Computed values

| compound | symmetry | system | functional | remark | energy relative to the P-4m2 order with 44% unlike pairs [meV/atom] |
|---|---|---|---|---|---|
| Ga4Al2P3Sb3 | P-4m2 | P-4m2 order with 22% unlike pairs | PBE+D3(BJ) | doubtful: it includes the strain energy of another functional's geometry | -1.011 |
| tetragonal Ga$_{2}$AlAs$_{3}$ | I$\bar{4}$m2 | - | DFT (PBEsol) | - | 0.061 |